Task: estimate the r2SCAN result for an O atom (bonded to 2 In and 1 Ga; 3.16 Å from the defect) at interstitial H (charge -1; as a hydroxyl; nearest metals Zn at 2.6 Å, Zn at 2.7 Å, In at 3.0 Å, Ga at 3.5 Å and In at 3.8 Å) in low-density amorphous InGaZnO4 (4.75 g/cm³) (remark: such values missed their lab check; a learned potential made the glass; the structure isn't a minimum in HSE06; metals trap two of the electrons, and in HSE06 such forms are almost never as stable as charge +1; includes a lasting rearrangement of the glass).
Answer: NQCC C_Q for ¹⁷O 4.86 MHz and quadrupole asymmetry parameter η 0.27

Q: What does LAK on r2SCAN geometries give for an O atom (bonded to 3 In at 2.10 to 2.14 Å) in amorphous In-Ga-Zn oxide (In:Ga:Zn = 10:1:1) (defect-free, quenched sample 7) (remark: such values missed their lab check; a learned potential made the glass)?
A: The NQCC C_Q for ¹⁷O is 2.56 MHz.

Q: What does r2SCAN give for an O atom (bonded to 2 Ga and 2 Zn; 3.64 Å from the defect) at an O vacancy (charge +2; the missing O was bonded to 1 In and 3 Ga; nearest metals Ga at 2.1 Å, Ga at 2.2 Å, Ga at 2.3 Å, In at 2.5 Å and Ga at 3.1 Å) in amorphous In-Ga-Zn oxide (In:Ga:Zn = 1:4:1) (remark: such values missed their lab check; a learned potential made the glass; includes a lasting rearrangement of the glass)?
A: The NQCC C_Q for ¹⁷O is -2.47 MHz and the quadrupole asymmetry parameter η is 0.58.

Q: What does LAK on r2SCAN geometries give for an O atom (bonded to 2 In and 1 Zn at 1.87 to 2.28 Å) in amorphous indium-zinc oxide (1:1 In:Zn) (defect-free, quenched sample 6) (remark: such values missed their lab check; a learned potential made the glass)?
A: The NQCC C_Q for ¹⁷O is 3.99 MHz.

Q: What does r2SCAN with semicore states give for an O atom (bonded to 1 In and 2 Ga at 1.84 to 2.07 Å) in amorphous indium-gallium oxide (2:1 In:Ga) (defect-free, quenched sample 6) (remark: such values missed their lab check; a learned potential made the glass)?
A: The NQCC C_Q for ¹⁷O is 4.00 MHz.

Task: estimate the LAK on r2SCAN geometries result for an O atom (bonded to 1 In and 2 Ga; 3.49 Å from the defect) at interstitial H (charge +1; as a hydroxyl; nearest metals Ga at 2.3 Å, Ga at 2.4 Å, Ga at 2.7 Å, Ga at 2.8 Å and In at 2.9 Å) in amorphous In-Ga oxide (In:Ga = 1:1) (remark: such values missed their lab check; a learned potential made the glass).
Answer: NQCC C_Q for ¹⁷O 5.66 MHz

Q: What does LAK on r2SCAN geometries give for an O atom (bonded to 2 Ga and 1 Zn at 1.81 to 1.97 Å) in amorphous In-Ga-Zn oxide (In:Ga:Zn = 1:3:2) (defect-free, quenched sample 6) (remark: such values missed their lab check; a learned potential made the glass)?
A: The NQCC C_Q for ¹⁷O is 5.62 MHz.

Q: What does HSE06 on r2SCAN geometries give for an O atom (bonded to 3 In and 1 Ga; 3.87 Å from the defect) at interstitial H (charge -1; as H on metal; nearest metals In at 1.8 Å, In at 2.0 Å, Zn at 2.4 Å, Zn at 2.7 Å and In at 3.2 Å) in amorphous oxide with a metal composition of In:Ga:Zn = 2:1:2 (remark: such values missed their lab check; a learned potential made the glass; usually not the lowest form at this charge)?
A: The NQCC C_Q for ¹⁷O is 2.70 MHz.

Q: What does HSE06 on r2SCAN geometries give for an O atom (bonded to 3 In; 3.56 Å from the defect) at an O vacancy (charge +2; the missing O was bonded to 4 In; nearest metals In at 2.3 Å, In at 2.7 Å, In at 2.7 Å, In at 2.8 Å and In at 3.4 Å) in amorphous In-Zn oxide (In:Zn = 5:1) (remark: such values missed their lab check; a learned potential made the glass)?
A: The NQCC C_Q for ¹⁷O is 2.79 MHz.

Task: estimate the LAK on r2SCAN geometries result for an O atom (bonded to 4 Zn; 3.54 Å from the defect) at an O vacancy (charge +2; the missing O was bonded to 1 Ga and 2 Zn; nearest metals Zn at 2.2 Å, Zn at 2.3 Å, Ga at 2.7 Å, Ga at 3.1 Å and Zn at 3.3 Å) in amorphous gallium-zinc oxide (1:5 Ga:Zn) (remark: such values missed their lab check; a learned potential made the glass; includes a lasting rearrangement of the glass).
Answer: NQCC C_Q for ¹⁷O 2.51 MHz

Task: estimate the HSE06 on r2SCAN geometries result for an O atom (bonded to 2 In and 1 Ga; 2.96 Å from the defect) at interstitial H (charge -1; as a hydroxyl; nearest metals Ga at 2.4 Å, Ga at 2.4 Å, Ga at 2.5 Å, Ga at 2.7 Å and In at 2.9 Å) in amorphous indium-gallium oxide (1:2 In:Ga) (remark: such values missed their lab check; a learned potential made the glass; metals trap two of the electrons, and in HSE06 such forms are almost never as stable as charge +1; includes a lasting rearrangement of the glass).
Answer: NQCC C_Q for ¹⁷O 5.86 MHz

Q: What does LAK on r2SCAN geometries give for an O atom (bonded to 2 In and 1 Ga; to 3 In and 1 Ga without the defect; 3.07 Å from the defect) at an O vacancy with one H 3.7 Å away (charge -1; as H on metal; the missing O was bonded to 2 In and 1 Ga; the metals nearest to the vacant site are In at 2.0 Å, In at 2.0 Å, In at 3.4 Å, In at 3.4 Å and In at 3.5 Å) in amorphous In-Ga oxide (In:Ga = 3:1) (remark: such values missed their lab check; a learned potential made the glass; metals trap two of the electrons, and in HSE06 such forms are almost never as stable as charge +1)?
A: The NQCC C_Q for ¹⁷O is 3.67 MHz.

Task: estimate the LAK on r2SCAN geometries result for an O atom (bonded to 1 In, 1 Ga and 2 Zn at 1.91 to 2.20 Å) in amorphous oxide with a metal composition of In:Ga:Zn = 2:3:1 (defect-free, quenched sample 3) (remark: such values missed their lab check; a learned potential made the glass).
Answer: NQCC C_Q for ¹⁷O 2.24 MHz

Q: What does LAK on r2SCAN geometries give for an O atom (bonded to 2 In and 2 Zn; 2.75 Å from the defect) at an O vacancy holding one H (charge -1; as H on metal; the missing O was bonded to 1 Ga and 2 Zn; nearest metals Zn at 1.4 Å, Ga at 1.8 Å, Zn at 2.0 Å, Zn at 3.4 Å and In at 3.6 Å) in amorphous oxide with a metal composition of In:Ga:Zn = 1:1:4 (remark: such values missed their lab check; a learned potential made the glass; it may ionize in a larger cell; metals trap two of the electrons, and in HSE06 such forms are almost never as stable as charge +1)?
A: The NQCC C_Q for ¹⁷O is 1.12 MHz.

Q: What does r2SCAN give for an O atom (bonded to 3 In and 1 Ga; 3.13 Å from the defect) at interstitial H (charge -1; as H on metal; nearest metals In at 1.8 Å, Ga at 2.0 Å, Zn at 2.0 Å, Ga at 2.8 Å and Ga at 3.1 Å) in amorphous oxide with a metal composition of In:Ga:Zn = 3:2:1 (remark: such values missed their lab check; a learned potential made the glass; usually not the lowest form at this charge)?
A: The NQCC C_Q for ¹⁷O is -1.64 MHz and the quadrupole asymmetry parameter η is 0.61.

Task: estimate the r2SCAN result for an O atom (bonded to 4 Zn; 2.68 Å from the defect) at an O vacancy holding two H (charge 0; as two H on metals; the missing O was bonded to 1 Ga and 3 Zn; nearest metals Ga at 1.7 Å, Zn at 2.2 Å, Zn at 2.4 Å, Zn at 2.5 Å and Zn at 3.3 Å) in amorphous gallium-zinc oxide (1:2 Ga:Zn) (remark: such values missed their lab check; a learned potential made the glass; includes a lasting rearrangement of the glass).
Answer: NQCC C_Q for ¹⁷O 3.02 MHz and quadrupole asymmetry parameter η 0.32

Q: What does LAK on r2SCAN geometries give for an O atom (bonded to 2 Ga and 1 Zn at 1.80 to 1.96 Å) in amorphous gallium-zinc oxide (1:1 Ga:Zn) (defect-free, quenched sample 8) (remark: such values missed their lab check; a learned potential made the glass)?
A: The NQCC C_Q for ¹⁷O is 3.40 MHz.

Task: estimate the HSE06 on r2SCAN geometries result for an O atom (bonded to 1 In, 2 Ga and 1 Zn; to 1 In, 1 Ga and 1 Zn without the defect; 2.60 Å from the defect) at interstitial H (charge -1; as H on metal; nearest metals Ga at 1.6 Å, Ga at 1.8 Å, Ga at 2.8 Å, In at 3.0 Å and Ga at 3.2 Å) in amorphous oxide with a metal composition of In:Ga:Zn = 1:2:1 (remark: such values missed their lab check; a learned potential made the glass; usually not the lowest form at this charge).
Answer: NQCC C_Q for ¹⁷O 1.21 MHz

Task: estimate the LAK on r2SCAN geometries result for an O atom (neighbours Ga at 1.88 Å (which has 4 O), Ga at 1.90 Å (5 O), Ga at 1.91 Å (4 O); 2.16 Å from the defect) at an O vacancy (charge +2; the missing O was bonded to 2 Ga and 1 Zn; nearest metals Ga at 2.1 Å, Ga at 2.5 Å, Zn at 2.6 Å, Ga at 2.9 Å and Ga at 3.3 Å) in amorphous Ga-Zn oxide (Ga:Zn = 5:1) (remark: such values missed their lab check; a learned potential made the glass; includes a lasting rearrangement of the glass).
Answer: NQCC C_Q for ¹⁷O 6.11 MHz and quadrupole asymmetry parameter η 0.18

Q: What does HSE06 on r2SCAN geometries give for an O atom (bonded to 2 In and 1 Ga; 2.53 Å from the defect) at interstitial H (charge -1; as a hydroxyl; nearest metals Ga at 2.3 Å, Ga at 2.7 Å, Ga at 2.7 Å, Ga at 2.7 Å and In at 2.8 Å) in amorphous indium-gallium oxide (1:5 In:Ga) (remark: such values missed their lab check; a learned potential made the glass; metals trap two of the electrons, and in HSE06 such forms are almost never as stable as charge +1; includes a lasting rearrangement of the glass)?
A: The NQCC C_Q for ¹⁷O is 4.61 MHz.

Task: estimate the r2SCAN result for an O atom (bonded to 2 In, 1 Ga and 1 Zn; 2.94 Å from the defect) at interstitial H (charge -1; as a hydroxyl; nearest metals Zn at 2.5 Å, Zn at 2.8 Å, In at 2.8 Å, In at 2.8 Å and Zn at 2.8 Å) in amorphous oxide with a metal composition of In:Ga:Zn = 5:1:3 (remark: such values missed their lab check; a learned potential made the glass; it may ionize in a larger cell; metals trap two of the electrons, and in HSE06 such forms are almost never as stable as charge +1; includes a lasting rearrangement of the glass).
Answer: NQCC C_Q for ¹⁷O -2.06 MHz and quadrupole asymmetry parameter η 0.65

Task: estimate the r2SCAN result for an O atom (bonded to 2 Ga and 1 Zn; 1.99 Å from the defect) at interstitial H (charge +1; as a hydroxyl; nearest metals Ga at 2.3 Å, Ga at 2.6 Å, Ga at 2.7 Å, Ga at 3.1 Å and Ga at 3.3 Å) in amorphous gallium-zinc oxide (2:1 Ga:Zn) (remark: such values missed their lab check; a learned potential made the glass; includes a lasting rearrangement of the glass).
Answer: NQCC C_Q for ¹⁷O 4.18 MHz and quadrupole asymmetry parameter η 0.34

Q: What does r2SCAN with semicore states give for an O atom (bonded to 1 In, 1 Ga and 2 Zn at 1.99 to 2.11 Å) in amorphous oxide with a metal composition of In:Ga:Zn = 1:3:6 (defect-free, quenched sample 6) (remark: such values missed their lab check; a learned potential made the glass)?
A: The NQCC C_Q for ¹⁷O is 2.54 MHz.

Q: What does HSE06 on r2SCAN geometries give for an O atom (bonded to 2 In and 1 Zn; 3.48 Å from the defect) at an O vacancy (charge 0; the missing O was bonded to 3 In and 1 Zn; nearest metals In at 1.6 Å, In at 2.1 Å, In at 2.4 Å, Zn at 2.7 Å and In at 3.7 Å) in amorphous indium-zinc oxide (2:1 In:Zn) (remark: such values missed their lab check; a learned potential made the glass; it may ionize in a larger cell)?
A: The NQCC C_Q for ¹⁷O is 4.76 MHz.